DFT results

3C-SiC in F-43m, Au replacing C, [defect] = 1×10²⁰ cm⁻³, q = +1, ignoring scattering from mobile carriers | r²SCAN + T-matrix and Boltzmann transport (remark: this method missed its lab check on dopants that give free carriers; the defect's scattering is probably a little low; rough, as its electronic state depends on the k-points) | reduction of the lattice thermal conductivity at 300 K: 72 % | added thermal resistivity at 300 K: 5.0 m K/kW